Simulation summary

Within HSE06, the (110) face of InZnHf2 in P4/mmm (10.7 Å thick layer) is found to have a work function Φ of 4.05 eV.

A nanosheet of VZrHfS6 in R3 (2-layer-thick film) was studied in PBEsol+SOC, where its work function Φ equals 5.94 eV.

The (001) face of Al2GaPAs2 in Immm (5.7 Å thick layer) was studied in v2-sregTM, where its work function Φ equals 4.80 eV.

Within HISS, the (001) surface of PtPd8Sn2 in Immm (5.9 Å film) is found to have a work function Φ of 4.87 eV.

Within BLYP, the (11-20) surface of HfTiNbN3 in P3m1 (4.6 Å film) is found to have a work function Φ of 2.92 eV.

Within HSE06, the (100) surface of PtPd5 in C2/m (9.0 Å film) is found to have a work function Φ of 5.42 eV.

The (11-20) face of Cu4ScP2 in R-3m (5.9 Å thick layer) was studied in r2SCAN+rVV10, where its work function Φ equals 4.64 eV.

Within PBEsol, a (100) thin film of NiCoBaP2 (slab thickness of about 8 Å) is found to have a work function Φ of 3.71 eV.

Within r2SCAN, the (100) surface of Sc4SiTe3 in I4/mmm (11.4 Å film) is found to have a work function Φ of 3.42 eV.

The (110) surface of Ca5RhPd4 in P4/mmm (9.9 Å film) was studied in PBEsol, where its work function Φ equals 3.08 eV.

Within AM05, the (010) face of SnGaAu3 in P21/m (8.4 Å thick layer) is found to have a work function Φ of 4.45 eV.

Within r2SCAN-L, a nanosheet of Sn2Ti2SSe7 in Cm (2-layer-thick film) is found to have a work function Φ of 5.87 eV.